Simulation summary

PBEsol run on chalcopyrite copper aluminium disulphide (I-42d), O(i)^{×} defect, 32-atom cell finished: largest displacement of a host atom = 0.580 Å